Formula & Space group & System & Method & Principal ¹³C hyperfine coupling constant of smallest magnitude [MHz] & ¹³C hyperfine principal value A_2 (intermediate in magnitude) [MHz] & ¹³C hyperfine tensor eigenvalue with the largest absolute value [MHz] & Core contribution to A_iso(¹³C) [MHz] \\
\hline
carbon & Fd-3m & Zn_{C}, charge 0, spin 1, about C2v symmetry, nucleus: C with 4 C at 1.53 to 1.55 Å, 4.53 Å from the atom with the most spin, mean of 4 alike & HSE06 hybrid DFT & 4.28 & 4.33 & 7.76 & -1.02 \\